DFT results

r²SCAN predicts that K2LiAlCl6 [Fm-3m] has a highest Cl NQR frequency of 11.2 MHz. r²SCAN gives Rh4Pd3CaO12 [Im-3] a highest O NQR frequency of 1.73 MHz. r²SCAN predicts that Rh2CaO4 [Fd-3m] has a highest O NQR frequency of 1.05 MHz. r2SCAN+U predicts that TaCoSr2O6 [Fm-3m] has a highest O NQR frequency of 1.20 MHz. r²SCAN gives PdRhTi2 [P4/mmm] a highest Pd NQR frequency of 1.74 MHz. r²SCAN gives Al6Ca4PoO12 [I-43m] a highest O NQR frequency of 0.412 MHz. r²SCAN predicts that RuZnBa2O6 [Fm-3m] has a highest O NQR frequency of 1.36 MHz. r²SCAN gives Li2SrZn2Ge2 [R-3m] a highest Ge NQR frequency of 1.26 MHz. r2SCAN+U gives PtFeBa2O6 [Fm-3m] a highest O NQR frequency of 2.50 MHz. r²SCAN gives Fe4BaSb12 [Im-3] a highest Sb NQR frequency of 66.6 MHz. r2SCAN+rVV10 predicts that K2LiGdCl6 [Fm-3m] has a highest Cl NQR frequency of 2.61 MHz. r²SCAN gives UCdBa2O6 [Fm-3m] a highest O NQR frequency of 0.368 MHz. r²SCAN predicts that Ag2SO4 [Fd-3m] has a highest O NQR frequency of 2.80 MHz. r2SCAN+rVV10 gives SnSrCs2Cl6 [Fm-3m] a highest Cl NQR frequency of 4.75 MHz. r²SCAN predicts that Sr4LiB3N6 [Im-3m] has a highest N NQR frequency of 0.217 MHz. r2SCAN+rVV10 predicts that LuNaFr2I6 [Fm-3m] has a highest I NQR frequency of 83.9 MHz. r²SCAN gives Ra2AmIrO6 [Fm-3m] a highest O NQR frequency of 1.41 MHz. r²SCAN gives RbTe2O6 [Fd-3m] a highest O NQR frequency of 2.81 MHz. r2SCAN+rVV10 gives RhNaCs2Cl6 [Fm-3m] a highest Cl NQR frequency of 19.4 MHz. r2SCAN+rVV10 predicts that MgYNaCl6 [P-31c] has a highest Mg NQR frequency of 0.025 MHz, a principal EFG component V_zz at the Cl site of -5.38 ×10²¹ V/m², an asymmetry parameter of the electric field gradient at Cl of 0.19, a Cl quadrupolar coupling constant C_Q (absolute value) of 10.6 MHz and a highest Cl NQR frequency of 5.35 MHz. r2SCAN+U predicts that ScMnSr2O6 [Fm-3m] has a highest O NQR frequency of 0.532 MHz. r2SCAN+U predicts that K2UTaO6 [Fm-3m] has a highest O NQR frequency of 0.314 MHz. r²SCAN gives NbScYb2O6 [Fm-3m] a highest O NQR frequency of 0.461 MHz. r2SCAN+U gives MoLiNaCl6 [P-31c] a highest Cl NQR frequency of 12.2 MHz.